{"compound": "dissociation of adsorbed CH2 into adsorbed CH and H on Rh(111)", "method": "harmonic transition-state theory on optB88-vdW//rev-vdW-DF2", "remark": "the same calculation in rev-vdW-DF2 missed its lab check on barriers", "log10 of the forward rate constant in s⁻¹ (200 °C)": 12.6, "log10 of the forward rate constant in s⁻¹ (300 °C)": 12.7, "log10 of the forward rate constant in s⁻¹ (400 °C)": 12.7, "log10 of the backward rate constant in s⁻¹ (300 °C, per site at unit coverages)": 7.6}
{"compound": "the reaction cyclo[C(CC)CHCHCHCHCH]* + O* → cyclo[C(CC)CCHCHCHCH]* + OH* on Ru(10-15)", "method": "harmonic transition-state theory on r2SCAN+rVV10//rev-vdW-DF2", "remark": "the same calculation in rev-vdW-DF2 missed its lab check on barriers", "log10 of the forward rate constant in s⁻¹ (200 °C, per site at unit coverages)": -3.4, "log10 of the forward rate constant in s⁻¹ (300 °C, per site at unit coverages)": -0.5, "log10 of the forward rate constant in s⁻¹ (400 °C, per site at unit coverages)": 1.5, "log10 of the backward rate constant in s⁻¹ (300 °C, per site at unit coverages)": 2.8}
{"compound": "NH3* + F* → NH2* + HF* on Mo(321) (7.2 F/nm² precoverage)", "system": "A = 1.11 nm²", "method": "harmonic transition-state theory on r2SCAN+rVV10//rev-vdW-DF2", "remark": "the same calculation in rev-vdW-DF2 missed its lab check on clean surfaces' barriers", "log10 of the forward rate constant in s⁻¹ (200 °C, per site at unit coverages)": -1.9, "log10 of the forward rate constant in s⁻¹ (300 °C, per site at unit coverages)": 0.6, "log10 of the forward rate constant in s⁻¹ (400 °C, per site at unit coverages)": 2.4}